Calculations on gaseous Ta(NtBu)(NEt2)3 (name: (tert-butylimido)tris(diethylamido)tantalum (TBTDET)) with binary-encounter-Bethe (BEB) theory on Hartree-Fock orbitals with an ωB97M-V threshold (remark: not checked against measurements; Hartree-Fock's electronic state may differ from DFT's) yield a σ_max (total electron-impact ionization) of 55.3 Å² and an electron impact energy at maximum σ_ion of 76 eV.

With binary-encounter-Bethe (BEB) theory on Hartree-Fock orbitals with an ωB97M-V threshold, we obtain for gaseous GaF3(thf) (name: trifluoro(tetrahydrofuran)gallium) (remark: not checked against measurements) a σ_max (total electron-impact ionization) of 15.2 Å² and an electron impact energy at maximum σ_ion of 100 eV.

With binary-encounter-Bethe (BEB) theory on Hartree-Fock orbitals with an ωB97M-V threshold, we obtain for gaseous Cu(PH3) (name: (phosphine)copper) (remark: not checked against measurements; Hartree-Fock's electronic state may differ from DFT's) a σ_max (total electron-impact ionization) of 7.92 Å² and an electron impact energy at maximum σ_ion of 68 eV.

Calculations on gaseous Pd(OH)2 (name: dihydroxopalladium) with binary-encounter-Bethe (BEB) theory on Hartree-Fock orbitals with an ωB97M-V threshold (remark: not checked against measurements; its ionization threshold is unsure; Hartree-Fock's electronic state may differ from DFT's) yield a σ_max (total electron-impact ionization) of 8.15 Å² and an electron impact energy at maximum σ_ion of 95 eV.

Calculations on gaseous AlH2(OSiMe3) (name: dihydrido(trimethylsiloxo)aluminium) with binary-encounter-Bethe (BEB) theory on Hartree-Fock orbitals with an ωB97M-V threshold (remark: not checked against measurements) yield a σ_max (total electron-impact ionization) of 16.5 Å² and an electron impact energy at maximum σ_ion of 72 eV.

Calculations on gaseous SiCl2(NH3) (name: amminedichlorosilicon) with binary-encounter-Bethe (BEB) theory on Hartree-Fock orbitals with an ωB97M-V threshold (remark: not checked against measurements) yield a σ_max (total electron-impact ionization) of 12.8 Å² and an electron impact energy at maximum σ_ion of 66 eV.

With binary-encounter-Bethe (BEB) theory on Hartree-Fock orbitals with an ωB97M-V threshold, we obtain for gaseous GaClI2 (name: chlorodiiodogallium) (remark: not checked against measurements) a σ_max (total electron-impact ionization) of 15.4 Å² and an electron impact energy at maximum σ_ion of 60 eV.

With binary-encounter-Bethe (BEB) theory on Hartree-Fock orbitals with an ωB97M-V threshold, we obtain for gaseous MoO2(NH2) (name: amidodioxomolybdenum) (remark: not checked against measurements; Hartree-Fock's electronic state may differ from DFT's) a σ_max (total electron-impact ionization) of 8.93 Å² and an electron impact energy at maximum σ_ion of 91 eV.

Calculations on gaseous ReF5 (name: rhenium pentafluoride) with binary-encounter-Bethe (BEB) theory on Hartree-Fock orbitals with an ωB97M-V threshold (remark: not checked against measurements; Hartree-Fock's electronic state may differ from DFT's) yield a σ_max (total electron-impact ionization) of 8.31 Å² and an electron impact energy at maximum σ_ion of 124 eV.

With binary-encounter-Bethe (BEB) theory on Hartree-Fock orbitals with an ωB97M-V threshold, we obtain for gaseous AlMe2(CH2SiMe3) (name: dimethyl(trimethylsilylmethyl)aluminium) (remark: not checked against measurements) a σ_max (total electron-impact ionization) of 23.6 Å² and an electron impact energy at maximum σ_ion of 70 eV.

With binary-encounter-Bethe (BEB) theory on Hartree-Fock orbitals with an ωB97M-V threshold, we obtain for gaseous BBrI2 (name: bromodiiodoborane) (remark: not checked against measurements) a σ_max (total electron-impact ionization) of 15.6 Å² and an electron impact energy at maximum σ_ion of 58 eV.

Calculations on gaseous AlMeCl (name: chloro(methyl)aluminium) with binary-encounter-Bethe (BEB) theory on Hartree-Fock orbitals with an ωB97M-V threshold (remark: not checked against measurements) yield a σ_max (total electron-impact ionization) of 9.50 Å² and an electron impact energy at maximum σ_ion of 63 eV.

With binary-encounter-Bethe (BEB) theory on Hartree-Fock orbitals with an ωB97M-V threshold, we obtain for gaseous ScH3 (name: scandium trihydride) (remark: not checked against measurements; Hartree-Fock's electronic state may differ from DFT's) a σ_max (total electron-impact ionization) of 5.88 Å² and an electron impact energy at maximum σ_ion of 56 eV.

With binary-encounter-Bethe (BEB) theory on Hartree-Fock orbitals with an ωB97M-V threshold, we obtain for gaseous IrO3 (name: iridium trioxide) (remark: not checked against measurements; its ionization threshold is unsure; Hartree-Fock's electronic state may differ from DFT's) a σ_max (total electron-impact ionization) of 7.80 Å² and an electron impact energy at maximum σ_ion of 100 eV.

Calculations on gaseous pyridine with binary-encounter-Bethe (BEB) theory on Hartree-Fock orbitals with an ωB97M-V threshold yield a σ_max (total electron-impact ionization) of 11.7 Å².

Calculations on gaseous AlCl(NHMe) (name: chloro(methylamido)aluminium) with binary-encounter-Bethe (BEB) theory on Hartree-Fock orbitals with an ωB97M-V threshold (remark: not checked against measurements) yield a σ_max (total electron-impact ionization) of 11.3 Å² and an electron impact energy at maximum σ_ion of 68 eV.

With binary-encounter-Bethe (BEB) theory on Hartree-Fock orbitals with an ωB97M-V threshold, we obtain for gaseous Pd(PF3)2 (name: bis(trifluorophosphine)palladium) (remark: not checked against measurements; Hartree-Fock's electronic state may differ from DFT's) a σ_max (total electron-impact ionization) of 15.2 Å² and an electron impact energy at maximum σ_ion of 106 eV.

Calculations on gaseous Zn(NiPr2) (name: (diisopropylamido)zinc) with binary-encounter-Bethe (BEB) theory on Hartree-Fock orbitals with an ωB97M-V threshold (remark: not checked against measurements) yield a σ_max (total electron-impact ionization) of 20.9 Å² and an electron impact energy at maximum σ_ion of 76 eV.

With binary-encounter-Bethe (BEB) theory on Hartree-Fock orbitals with an ωB97M-V threshold, we obtain for gaseous W(NH2)2 (name: diamidotungsten) (remark: not checked against measurements; Hartree-Fock's electronic state may differ from DFT's; a ground state's spin is unsure) a σ_max (total electron-impact ionization) of 11.1 Å² and an electron impact energy at maximum σ_ion of 70 eV.

Calculations on gaseous GaMe(dmae) (name: (2-dimethylaminoethoxo)(methyl)gallium) with binary-encounter-Bethe (BEB) theory on Hartree-Fock orbitals with an ωB97M-V threshold (remark: not checked against measurements) yield a σ_max (total electron-impact ionization) of 19.6 Å² and an electron impact energy at maximum σ_ion of 79 eV.

With binary-encounter-Bethe (BEB) theory on Hartree-Fock orbitals with an ωB97M-V threshold, we obtain for gaseous SiCl3(OAc) (name: (acetato)trichlorosilane) (remark: not checked against measurements) a σ_max (total electron-impact ionization) of 17.4 Å² and an electron impact energy at maximum σ_ion of 80 eV.

Calculations on gaseous AsMe2(NHMe) (name: dimethyl(methylamino)arsine) with binary-encounter-Bethe (BEB) theory on Hartree-Fock orbitals with an ωB97M-V threshold (remark: not checked against measurements) yield a σ_max (total electron-impact ionization) of 15.0 Å² and an electron impact energy at maximum σ_ion of 70 eV.

With binary-encounter-Bethe (BEB) theory on Hartree-Fock orbitals with an ωB97M-V threshold, we obtain for gaseous CF2=CH (name: 2,2-difluorovinyl radical) a σ_max (total electron-impact ionization) of 5.32 Å².

Calculations on gaseous SiH3(NHMe) (name: (methylamino)silane) with binary-encounter-Bethe (BEB) theory on Hartree-Fock orbitals with an ωB97M-V threshold (remark: not checked against measurements) yield a σ_max (total electron-impact ionization) of 9.40 Å² and an electron impact energy at maximum σ_ion of 70 eV.